Computed values

Co$_2$Mn$_2$YLaP$_4$ (C222) | DFT-PBEsol | density of electronic states g(E) within roughly 0.2 eV on either side of the Fermi level 0.457 states/eV per atom
IrY$_2$Si (Amm2), uniaxial strain ε = -1% along [001] | DFT-HSE06 | wavenumber of the lowest-lying optical phonon at the Brillouin zone centre (negative if imaginary) 87.70 cm⁻¹